Q: What does r²SCAN give for InAlBSb3(010) surface (No. 44) (slab thickness = 8.3 Å)?
A: The workfunction is 4.37 eV.

Task: estimate the rev-vdW-DF2 result for SnTe2 (No. 164).
Answer: volume 32.6 Å³ per atom

Task: estimate the GGA-PBEsol result for Ta2Nb2Ru(001) surface (No. 139) (slab thickness = 16.3 Å).
Answer: surface formation energy 3.43 J/m2

Q: What does HSE12s give for Fe9Ge(010) surface (No. 12) (slab thickness = 7.9 Å) (remark: doubtful: it includes the strain energy of another functional's geometry)?
A: The surface formation energy is 1.53 J/m2.